DFT results

Sb$_{2}$Te$_{5}$ (space group C2/m, #12) | r²SCAN+rVV10 shifted to the HSE06 gap | refractive index n along [010] at λ = 589 nm 4.98 | refractive index n for 589 nm light polarised normal to (001) 4.75 | real part of the refractive index for E ∥ a at 589 nm 4.93
NaTlCeS3 (space group P21/m) | r²SCAN+rVV10 shifted to the HSE06 gap | refractive index n along [010] at λ = 589 nm 2.96 | n (λ = 589 nm, E at 27° to c) 3.04 | RI at 589 nm (vibration direction 30° from a) 3.23
C$_{12}$H$_{15}$BrN$_{2}$O$_{2}$ (space group P2$_{1}$/m, #11) | r²SCAN+rVV10 shifted to the HSE06 gap | refractive index n along [010] at λ = 589 nm 1.63 | n (λ = 589 nm, E at 12° to c) 1.78 | RI at 589 nm (vibration direction 21° from a) 1.94
Rb2HgSnBr6 (space group R-3) | r²SCAN+rVV10 shifted to the HSE06 gap | ordinary-ray index of refraction at a wavelength of 589 nm 1.53 | refractive index n$_{c}$ at 589 nm 1.63